tetragonal YTaO4 (yttrium tantalum oxide) (P-4m2), at 16 GPa by GW (G0W0@PBE) => calculated bandgap 3.59 eV; vs measured: YTaO4 (phase not stated) at ambient pressure: optical gap 5.1 eV (absorbance spectrum)
Zn2SeTe (P-4m2) by GGA-PBE => calculated bandgap 0.86 eV; vs measured: ZnSe0.5Te0.5 (alloy, F-43m): band gap 2.12 eV